Calculated properties

| compound | case | method | remark | result |
|---|---|---|---|---|
| amorphous Ga-Zn oxide (Ga:Zn = 2:1) | Zn atom (bonded to 4 O; 3.00 Å from the defect) at an O vacancy with one H 2.2 Å away (charge -1; as H on metal; the missing O was bonded to 2 Ga and 1 Zn; the metals nearest to the vacant site are Ga at 1.2 Å, Zn at 1.9 Å, Ga at 2.4 Å, Ga at 2.7 Å and Zn at 3.1 Å) | r²SCAN | such values missed their lab check; a learned potential made the glass; metals trap two of the electrons | ⁶⁷Zn quadrupolar coupling constant C_Q -16.9 MHz; η<sub>Q</sub> 0.53 |
| amorphous Ga-Zn-O with Ga:Zn = 5:1 | Zn atom (bonded to 4 O at 1.93 to 2.07 Å), sample 4, generated by quenching, no defect introduced | r²SCAN | such values missed their lab check; a learned potential made the glass | ⁶⁷Zn quadrupolar coupling constant C_Q 20.4 MHz; η<sub>Q</sub> 0.79 |
| amorphous Ga-Zn-O with Ga:Zn = 1:2 | Zn atom (bonded to 4 O; 3.63 Å from the defect) at interstitial H (charge -1; as H on metal; nearest metals Zn at 1.7 Å, Zn at 1.8 Å, Zn at 1.9 Å, Zn at 2.6 Å and Zn at 3.3 Å) | LAK on r2SCAN geometries | such values missed their lab check; a learned potential made the glass; usually not the lowest form at this charge; the sign means little, as η is near 1 | ⁶⁷Zn quadrupolar coupling constant C_Q -19.9 MHz |
| amorphous Ga-Zn oxide (Ga:Zn = 1:5) | Zn atom (bonded to 3 O; to 4 O without the defect; 1.90 Å from the defect) at an O vacancy (charge 0; the missing O was bonded to 4 Zn; nearest metals Zn at 1.5 Å, Zn at 1.8 Å, Zn at 1.9 Å, Zn at 2.5 Å and Zn at 3.3 Å) | LAK on r2SCAN geometries | such values missed their lab check; a learned potential made the glass | ⁶⁷Zn quadrupolar coupling constant C_Q -13.6 MHz |
| amorphous In-Zn-O with In:Zn = 2:1 | Zn atom (bonded to 4 O at 1.93 to 2.01 Å), sample 5, generated by quenching, no defect introduced | HSE06 on r2SCAN geometries | such values missed their lab check; a learned potential made the glass; the sign means little, as η is near 1 | ⁶⁷Zn quadrupolar coupling constant C_Q -14.4 MHz |
| amorphous 2:1:3 indium-gallium-zinc oxide | Zn atom (bonded to 4 O; 3.13 Å from the defect) at an O vacancy (charge +2; the missing O was bonded to 2 In and 1 Zn; nearest metals Zn at 2.1 Å, In at 2.4 Å, In at 2.8 Å, Zn at 3.1 Å and Zn at 3.1 Å) | LAK on r2SCAN geometries | such values missed their lab check; a learned potential made the glass; includes a lasting rearrangement of the glass | ⁶⁷Zn quadrupolar coupling constant C_Q 18.6 MHz |
| amorphous In-Zn oxide (In:Zn = 1:1) | Zn atom (bonded to 4 O; 3.65 Å from the defect) (the lower in coupling of 2 such) at an O vacancy (charge 0; the missing O was bonded to 1 In and 2 Zn; nearest metals Zn at 1.4 Å, Zn at 1.7 Å, In at 1.9 Å, Zn at 3.4 Å and Zn at 3.5 Å) | r²SCAN | such values missed their lab check; a learned potential made the glass | ⁶⁷Zn quadrupolar coupling constant C_Q -14.2 MHz; η<sub>Q</sub> 0.32 |
| amorphous 1:1:4 indium-gallium-zinc oxide | Zn atom (bonded to 4 O and 1 H; to 4 O without the defect; 2.17 Å from the defect) at interstitial H (charge -1; as H on metal; nearest metals Zn at 1.9 Å, In at 1.9 Å, Zn at 2.2 Å, Zn at 2.5 Å and Zn at 3.2 Å) | LAK on r2SCAN geometries | such values missed their lab check; a learned potential made the glass; usually not the lowest form at this charge; includes a lasting rearrangement of the glass | ⁶⁷Zn quadrupolar coupling constant C_Q -11.2 MHz |
| amorphous In-Ga-Zn oxide (In:Ga:Zn = 1:3:6) | Zn atom (bonded to 4 O at 1.93 to 2.00 Å), defect-free, quenched sample 5 | HSE06 on r2SCAN geometries | such values missed their lab check; a learned potential made the glass | ⁶⁷Zn quadrupolar coupling constant C_Q 20.4 MHz |
| amorphous In-Zn-O with In:Zn = 1:5 | Zn atom (bonded to 4 O; to 5 O without the defect; 3.23 Å from the defect) at interstitial H (charge -1; as H on metal; nearest metals Zn at 1.6 Å, Zn at 1.7 Å, Zn at 2.9 Å, Zn at 3.2 Å and Zn at 3.2 Å) | LAK on r2SCAN geometries | such values missed their lab check; a learned potential made the glass; usually not the lowest form at this charge; includes a lasting rearrangement of the glass | ⁶⁷Zn quadrupolar coupling constant C_Q -20.3 MHz |
| amorphous 1:4:1 indium-gallium-zinc oxide | Zn atom (bonded to 4 O at 1.90 to 2.19 Å), sample 7, generated by quenching, no defect introduced | HSE06 on r2SCAN geometries | such values missed their lab check; a learned potential made the glass | ⁶⁷Zn quadrupolar coupling constant C_Q 37.9 MHz |
| amorphous Ga-Zn oxide (Ga:Zn = 1:1) | Zn atom (bonded to 4 O at 1.88 to 2.10 Å), defect-free, quenched sample 8 | HSE06 on r2SCAN geometries | such values missed their lab check; a learned potential made the glass | ⁶⁷Zn quadrupolar coupling constant C_Q -28.4 MHz |
| amorphous In-Zn-O with In:Zn = 5:1 | Zn atom (neighbours O at 1.87, 1.92, 1.96 and 2.21 Å; nearest metal Zn at 2.60 Å; 2.49 Å from the defect) at an O vacancy (charge +2; the missing O was bonded to 1 In and 2 Zn; nearest metals In at 2.2 Å, Zn at 2.3 Å, Zn at 2.5 Å, In at 3.2 Å and In at 3.7 Å) | r²SCAN | such values missed their lab check; a learned potential made the glass | ⁶⁷Zn quadrupolar coupling constant C_Q 34.6 MHz; η<sub>Q</sub> 0.82 |
| amorphous 2:3:1 indium-gallium-zinc oxide | Zn atom (bonded to 4 O; 3.71 Å from the defect) at an O vacancy (charge +2; the missing O was bonded to 2 Ga and 1 Zn; nearest metals Ga at 1.7 Å, Ga at 2.3 Å, Zn at 2.5 Å, Ga at 3.4 Å and Zn at 3.7 Å) | r²SCAN | such values missed their lab check; a learned potential made the glass; includes a lasting rearrangement of the glass | ⁶⁷Zn quadrupolar coupling constant C_Q 33.0 MHz; η<sub>Q</sub> 0.52 |
| amorphous In-Zn oxide (In:Zn = 1:3) | Zn atom (bonded to 4 O; 3.14 Å from the defect) at an O vacancy holding two H (charge 0; as two H on metals; the missing O was bonded to 4 Zn; nearest metals Zn at 1.7 Å, Zn at 2.0 Å, Zn at 2.5 Å, Zn at 3.1 Å and Zn at 3.4 Å) | HSE06 on r2SCAN geometries | such values missed their lab check; a learned potential made the glass; includes a lasting rearrangement of the glass | ⁶⁷Zn quadrupolar coupling constant C_Q -25.3 MHz |
| amorphous 1:3:2 indium-gallium-zinc oxide | Zn atom (bonded to 4 O; 3.41 Å from the defect) at interstitial H (charge -1; as H on metal; nearest metals In at 1.9 Å, Ga at 1.9 Å, Zn at 2.0 Å, Ga at 3.1 Å and Ga at 3.3 Å) | HSE06 on r2SCAN geometries | such values missed their lab check; a learned potential made the glass; usually not the lowest form at this charge | ⁶⁷Zn quadrupolar coupling constant C_Q 25.8 MHz |
| amorphous In-Zn oxide (In:Zn = 1:2) | Zn atom (bonded to 4 O at 1.92 to 2.11 Å), defect-free, quenched sample 3 | HSE06 on r2SCAN geometries | such values missed their lab check; a learned potential made the glass | ⁶⁷Zn quadrupolar coupling constant C_Q -25.2 MHz |
| amorphous 2:1:2 indium-gallium-zinc oxide | Zn atom (bonded to 4 O; 3.69 Å from the defect) (the higher in coupling of 2 such) at an O vacancy (charge 0; the missing O was bonded to 1 In and 3 Zn; nearest metals Zn at 1.5 Å, In at 1.9 Å, Zn at 2.3 Å, Zn at 2.5 Å and Zn at 3.7 Å) | r²SCAN | such values missed their lab check; a learned potential made the glass | ⁶⁷Zn quadrupolar coupling constant C_Q 11.9 MHz; η<sub>Q</sub> 0.59 |
| amorphous In-Ga-Zn oxide (In:Ga:Zn = 1:2:1) | Zn atom (bonded to 3 O and 2 H; to 4 O without the defect; 1.66 Å from the defect) at an O vacancy holding two H (charge 0; as two H on metals; the missing O was bonded to 2 Ga and 1 Zn; nearest metals Zn at 1.7 Å, Ga at 1.9 Å, Ga at 2.1 Å, Ga at 3.1 Å and Zn at 3.3 Å) | LAK on r2SCAN geometries | such values missed their lab check; a learned potential made the glass | ⁶⁷Zn quadrupolar coupling constant C_Q 14.2 MHz |
| amorphous In-Ga-Zn oxide (In:Ga:Zn = 1:1:2) | Zn atom (bonded to 4 O; to 3 O without the defect; 3.65 Å from the defect) at an O vacancy (charge +2; the missing O was bonded to 4 Zn; nearest metals Zn at 2.2 Å, Zn at 2.5 Å, Zn at 2.6 Å, Ga at 3.3 Å and Ga at 3.6 Å) | HSE06 on r2SCAN geometries | such values missed their lab check; a learned potential made the glass; the sign means little, as η is near 1 | ⁶⁷Zn quadrupolar coupling constant C_Q 33.0 MHz |
| amorphous In-Ga-Zn oxide (In:Ga:Zn = 3:1:1) | Zn atom (bonded to 4 O; 3.93 Å from the defect) at an O vacancy (charge 0; the missing O was bonded to 2 In and 2 Zn; nearest metals Zn at 1.6 Å, Zn at 1.8 Å, In at 1.8 Å, In at 2.5 Å and Zn at 3.7 Å) | r²SCAN | such values missed their lab check; a learned potential made the glass | ⁶⁷Zn quadrupolar coupling constant C_Q 18.4 MHz; η<sub>Q</sub> 0.56 |
| amorphous 3:2:1 indium-gallium-zinc oxide | Zn atom (bonded to 5 O; 2.82 Å from the defect) at an O vacancy holding one H (charge +1; as H on metal; the missing O was bonded to 2 In, 1 Ga and 1 Zn; nearest metals In at 2.0 Å, In at 2.1 Å, Ga at 2.7 Å, Zn at 2.9 Å and Zn at 3.0 Å) | HSE06 on r2SCAN geometries | such values missed their lab check; a learned potential made the glass | ⁶⁷Zn quadrupolar coupling constant C_Q 29.1 MHz |
| low-density non-crystalline InGaZnO<sub>4</sub> (mass density 5.53 g/cm³) | Zn atom (bonded to 4 O; 3.58 Å from the defect) at two interstitial H from a split H2 (charge 0; as one H on metal and a hydroxyl; the metals nearest to either H are Zn at 1.7 Å, Zn at 1.7 Å, Zn at 2.3 Å, Ga at 2.4 Å and Ga at 2.6 Å) | LAK on r2SCAN geometries | such values missed their lab check; a learned potential made the glass | ⁶⁷Zn quadrupolar coupling constant C_Q -28.0 MHz |